First-principles data

| Formula | Symmetry | System | Theory | Remark | Result |
|---|---|---|---|---|---|
| RuTi | Pm3̄m, #221 | Ru vacancy diffusion, self-diffusion | optB86b-vdW on r2SCAN geometries | not checked against measurements; an upper bound; activation energies built on it missed their lab check | barrier to long-range 3D migration 4.10 eV |
| B-doped wurtzite Al₀.₆₇Sc₀.₃₃N with B on 8.33% of cation sites | - | (0001) film, -3% biaxial strain, one Al₂₈Sc₁₆B₄N₄₈ SQS | r2SCAN | the same calculation in r2SCAN+rVV10 missed its lab check | ion-clamped dielectric constant perpendicular to c 5.09; out-of-plane optical dielectric constant (parallel to c) 5.27 |
| zinc-blende ZnS(110), with one H2S for each top Zn, a third of them split into SH and H | - | N atom (in C6H18HfN3; bonded to 2 C and Hf; one of 3 alike) of the adsorbed product of the step S-H* + Hf(NMe2)4 → S-Hf(NMe2)3* + HNMe2, coverage 0.82 per nm² | r2SCAN ΔSCF on r2SCAN+rVV10 geometries | not checked against measurements; the surface is metastable, as it has a lower form; the product may have lower forms | shift of the nitrogen 1s binding energy from that of nitrogen bonded to 2 C and one Hf in tetrakis(dimethylamino)hafnium vapour -0.67 eV; ΔBE_initial(N 1s) relative to N bound to 2 C and Hf in gas-phase TDMAHf 0.36 eV; N 1s binding-energy shift due to final-state effects, relative to nitrogen bonded to 2 C and Hf in gaseous tetrakis(dimethylamido)hafnium -1.03 eV |
| free-standing (011) slab of polar orthorhombic (Pca21) HfO₂ with 8 cation layers | - | polar axis: c, surface substitution: one O by 2 F, substitutions per face: 1, cell area: 37 Å² | r2SCAN+rVV10 | not checked against measurements; it may have no barrier to the lower form; only metastable; the k-mesh can miss a band edge | electron affinity from the bulk CBM at the positive polar surface 2.53 eV; E_vac − E_CBM(bulk) at the negative polar face 3.85 eV |